DFT results

Q: What does r²SCAN give for Ge3 Ti4 V1 (#140)?
A: The E<sub>f</sub> is -0.70 eV atom⁻¹.

Q: What does r2SCAN+rVV10 give for Mo1 S4 Se2 W2 (#187)?
A: The volume per atom is 19.5 A^3/atom.

Task: estimate the HSE06 result for Au3 Ba1 Cu2 (#191).
Answer: theoretical bandgap energy 0.00 eV

Q: What does r²SCAN give for Ag2 Ga1 Sb1 Te4 (#40)?
A: The theoretical bandgap energy is 0.00 eV.